With r²SCAN+U, we obtain for NiIn(BO3)2 (space group P-1, triclinic) an electron effective mass of 2.20 m_e.
With DFT (r2SCAN), we obtain for Ba3La3Ti4NbO18 (space group R3m, rhombohedral) a mean Bader charge (Ba) of 1.57 e, a mean Bader charge (La) of 2.20 e, a mean Bader charge (Ti) of 2.31 e, a mean Bader charge (Nb) of 2.78 e and a mean Bader charge (O) of -1.30 e.
With hybrid DFT (HSE06), we obtain for C4H5O3F3 (space group C2) a theoretical band gap of 6.97 eV.
With DFT (r2SCAN), we obtain for Sc3ZnAl (space group Cmcm, orthorhombic) a resistivity times mean free path along worst axis of 35.3 ×10⁻¹⁶ Ω m² and a spin polarisation of current of 8 %.
Calculations on Y4CuIn (space group P2_1/m, monoclinic) with DFT (r2SCAN) yield a width of hyperbolic range of 0.00 eV and a mean interband ε2 from 800 to 2500 nm of 35.
With DFT (r2SCAN), we obtain for Y2GaGe (space group P2_1/m, monoclinic) a log moment slope with log volume of -1.55 and a hydrostatic bulk modulus of 79.5 GPa.
Calculations on AgGaAl (space group P3m1, trigonal) with DFT (r2SCAN) yield a volume of 16.7 Å³/atom.
With r²SCAN+rVV10, we obtain for CsAlP2S7 (space group C2, monoclinic) a field gradient Vzz (Cs) of 7.20 ×10²¹ V/m², a field gradient's asymmetry (Cs) of 0.47, a quadrupole coupling size (Cs) of 0.597 MHz, a highest NQR line (Cs) of 0.125 MHz, a field gradient Vzz (Al) of -0.67 ×10²¹ V/m² and a field gradient's asymmetry (Al) of 0.25.